Calculated properties

We ran r2SCAN on tetragonal BaPdAuGa$_2$ (space group No. 129) and found that its unscreened plasma energy of free electrons is 4.46 eV, its least unscreened plasma energy over polarisations is 2.86 eV, its lowest plasmon is 11.03 eV, its plasmonic quality −ε1/ε2 at 633 nm is 0.84, its sunlight absorbed by an opaque piece is 33 % and its daylight through a 10 nm film is 34 %.

When rhombohedral C$_6$PF$_{15}$ (space group No. 148) is calculated with HSE06, the calculated band gap is 6.30 eV.

We ran r2SCAN on orthorhombic Pb$_3$TeO$_4$I$_2$ (space group No. 38) and found that its electrons per atom (filled shells, Pb 6s) is 1.9, its band centre from the valence band top (filled shells, Pb 6s) is -6.12 eV, its electrons per atom (filled shells, Pb 6p) is 1.1, its band centre from the valence band top (filled shells, Pb 6p) is -3.15 eV, its electrons per atom (filled shells, Te 5s) is 1.4 and its band centre from the valence band top (filled shells, Te 5s) is -9.21 eV.

When trigonal RbLiNpBr$_6$ (space group No. 163) is calculated with r2SCAN+U, the site moments (Np) is 2.99 μB.

When hexagonal Hf$_5$PdSb$_3$ (space group No. 193) is calculated with r2SCAN, the reflectance (450 nm) is 45 %, the reflectance (550 nm) is 53 %, the reflectance (633 nm) is 54 % and the reflectance (650 nm) is 54 %.

We ran r2SCAN on monoclinic Y$_4$SbAsS$_2$ (space group No. 10) and found that its elastic constant (C11) is 148 GPa, its elastic constant (C12) is 42.4 GPa, its elastic constant (C13) is 55.3 GPa, its elastic constant (C22) is 148 GPa, its elastic constant (C23) is 55.9 GPa and its elastic constant (C33) is 134 GPa.

When hexagonal Sc$_2$Fe$_3$Ir (space group No. 194) is calculated with r2SCAN, the states at Fermi level with spin-orbit coupling is 0.54 per eV per atom and the cohesive energy with spin-orbit coupling is 5.14 eV/atom.

When orthorhombic Zr$_6$TiZn$_5$ (space group No. 65) is calculated with r2SCAN, the energy of formation is -0.25 eV/atom.

We ran r2SCAN on orthorhombic LaPdAl (space group No. 62) and found that its field gradient Vzz (La) is 10.5 ×10²¹ V/m², its field gradient's asymmetry (La) is 0.04, its quadrupole coupling size (La) is 52.5 MHz, its highest NQR line (La) is 11.3 MHz, its field gradient Vzz (Pd) is 16.7 ×10²¹ V/m² and its field gradient's asymmetry (Pd) is 0.04.

We ran HSE06 on hexagonal Ca$_2$AgAuP$_2$ (space group No. 187) and found that its calculated band gap with spin-orbit coupling is 0.00 eV.

We ran r2SCAN on monoclinic Sr$_2$Pt$_2$Zn (space group No. 15) and found that its mean Bader basin volume (Sr) is 19.4 Å³, its mean Bader basin volume (Pt) is 29.5 Å³ and its mean Bader basin volume (Zn) is 19.9 Å³.

We ran r2SCAN+rVV10 on triclinic C$_{24}$H$_{38}$N$_2$O$_4$ (space group No. 2) and found that its energy of formation is -0.26 eV/atom.